- Cu on the Ni site at the (111) twin boundary in MnP-type NiSi, most stable site, one solute atom per 1.14 nm²: DFT (r2SCAN) shortest Cu-Si distance from the solute 2.37 Å, shortest Cu-Ni distance from the solute 2.58 Å, net Bader charge of the Cu solute -0.09 e, Voronoi volume of the Cu solute 13.4 Å^3